{"compound": "Hf2ZrS6", "space_group": "P-3m1", "system": "neutral S-on-Zr antisite, 36-atom cell", "method": "HSE06@PBE", "computed largest gap near EF [eV]": 1.748, "computed E_LUMO − E_HOMO [eV]": 1.748}